| compound | space group | system | method | remark | equilibrium activation energy of diffusion as an interstitial, from its most stable site (Mo-rich) [eV] | equilibrium activation energy of diffusion as an interstitial, from its most stable site (Si-rich) [eV] |
|---|---|---|---|---|---|---|
| trimolybdenum silicide | Pm-3n | Mn solute, chemical potentials bounded by the elemental phases or spontaneous vacancy formation, competing compounds not considered | PBEsol on r²SCAN geometries | not checked against measurements | 5.62 | 5.92 |